When titanium aluminide (101) [P4/mmm] on top of tin selenide (100) [Pnma] is calculated with r²SCAN+rVV10 with HSE06 band edges (remark: this method failed a lab check: a barrier's change between two metals on one substrate), the n-type Schottky barrier is 0.500 eV and the p-type Schottky barrier is 0.483 eV.
We ran r²SCAN with HSE06 band edges on a palladium monosilicide contact to cadmium selenide (10-10) (remark: this method failed a lab check: a barrier's change between two contacts on one III–V crystal; this method failed a lab check: a barrier's change between two nitrides or other such compounds on Si or Ge) and found that its n-type Schottky barrier is 0.0654 eV and its p-type Schottky barrier is 1.35 eV.
We ran r²SCAN+rVV10 with HSE06 band edges on SrCaSi(001) [Pnma] on top of hafnium oxide (010) [Pbca] and found that its band offset VBM(SrCaSi) − VBM(HfO2) is 4.22 eV and its band offset CBM(SrCaSi) − CBM(HfO2) is -0.944 eV.
When a silver gallium selenide (110) [I-42d]/silicon(111) [Fd-3m] stack is calculated with r²SCAN+rVV10, the minimum interfacial distance is 2.31 Å.